Crystal & Symmetry & System & Method & Result \\
\hline
Sn2CuIn & P4/mmm, No. 123 & - & LDA & average volume per atom 21 Å3/atom \\
Ca2CdTe2S & Immm & on the lattice of Ca2MgTe2S & PBEsol & lowest optical phonon frequency at Γ (imaginary shown as negative) -76.27 1/cm; average ε∞ 7.953; directionally averaged long-wavelength refractive index 2.820 \\
RbCsMgBrCl3 & I4mm, No. 107 & (001) biaxial strain, ε = +2% & HSE06 & out-of-plane strain normal to (001) -1.414 % \\
SrCaSSe & R3m, No. 160 & - & r2SCAN & average volume per atom 27 Å3/atom \\